Q: What does OFR2 give for BaPdZn₂ (R3̄m)?
A: The density of states within about 0.2 eV of the Fermi level is 0.602 states/eV per atom and the mean Fermi velocity is 4.851 10⁵ m/s.

Task: estimate the r²SCAN+SOC result for CaAuZn2Si (I4mm).
Answer: volume 18.6 Å³/atom

Q: What does DFT-r2SCAN give for TaCu (P6̄m2) (in the unit cell of TaAl)?
A: The density of states within about 0.2 eV of the Fermi level is 0.610 states/eV per atom, the mean Fermi velocity is 4.275 10⁵ m/s, the Drude plasma energy (mean over directions) is 4.436 eV, the Drude plasma energy (in the basal plane) is 4.482 eV, the Drude plasma energy (along c) is 4.341 eV and the resistivity times mean free path, ρλ (mean over directions) is 12.40 10⁻¹⁶ Ω m².

Q: What does DFT-PBEsol give for Sr₂YAgSe₄ (P2/m)?
A: The mean electron effective mass is 0.41 m_e.

Task: estimate the HISS result for SrCu₃Si₂ (P6/mmm).
Answer: density of states within about 0.2 eV of the Fermi level 0.335 states/eV per atom

Q: What does DFT-r2SCAN give for Ga₃N₂As (P3m1) (-2% (101̄0) biaxial strain)?
A: The volume is 14.3 Å³/atom.

Task: estimate the mBEEF result for In₂B₂PSbAs₂ (Pm).
Answer: volume 20.6 Å³/atom

Task: estimate the HSE12s+SOC result for Hf3C2O (P-3m1).
Answer: computed band gap 0.00 eV

Task: estimate the DFT-HSE06 result for Zr₄SiSn (I422) (remark: doubtful: it includes the strain energy of another functional's geometry).
Answer: formation energy -0.66 eV/atom

Task: estimate the DFT-HSE06 result for Ca₅TeSe₄ (Immm) (at p = 0.5 GPa).
Answer: computed band gap 2.59 eV

Q: What does DFT-PBEsol give for Ir2Ni (P-3m1) (-1% uniaxial strain along [11-20])?
A: The lowest optical phonon at the zone centre (negative if imaginary) is 98.90 cm⁻¹.

Task: estimate the DFT (LDA) result for W₄Si₃C (Fmm2).
Answer: density of states within about 0.4 eV of the Fermi level 0.353 states/eV per atom